First-principles data

BeCaP [#194] was studied in DFT-r2SCAN, where its RMS Fermi velocity v_F,rms equals 5.55 10⁵ m/s, its a-axis plasma frequency equals 4.36 eV, its plasma frequency for light polarized along b equals 4.36 eV and its ħω_p,c equals 3.97 eV.